First-principles data

ScAl$_7$N$_8$ in Cm, no. 8, Fe incorporated on the Al sublattice, an ordered alloy, on the 2a site with 4 N neighbours at a mean 1.91 Å
functional: DD-RSH-CAM
nearest-neighbour Fe–N distance, charge state -1: 2.05 Å
magnitude of the Fe displacement from its lattice site for defect charge -1: 0.04 Å

YAl3N4 in Cm, Fe on Al's site, an ordered alloy, on the 2a site with 4 N neighbours at a mean 1.96 Å
functional: DFT-HSE06
nearest-neighbour Fe–N distance, charge state +2: 1.92 Å
magnitude of the Fe displacement from its lattice site for defect charge +2: 0.15 Å
nearest-neighbour Fe–N distance, charge state +1: 1.88 Å
magnitude of the Fe displacement from its lattice site for defect charge +1: 0.02 Å
nearest-neighbour Fe–N distance, charge state 0: 1.98 Å
magnitude of the Fe displacement from its lattice site for defect charge 0: 0.02 Å

w-InN, Fe in an interstitial position
functional: DFT-r2SCAN
nearest-neighbour Fe–N distance, charge state +3: 1.96 Å
nearest-neighbour Fe–N distance, charge state +2: 1.95 Å

β-Si3N4 in P63/m, Fe on Si's site
functional: DD-RSH-CAM
nearest-neighbour Fe–N distance, charge state -1: 1.90 Å
magnitude of the Fe displacement from its lattice site for defect charge -1: 0.05 Å
nearest-neighbour Fe–N distance, charge state -2: 1.96 Å
magnitude of the Fe displacement from its lattice site for defect charge -2: 0.09 Å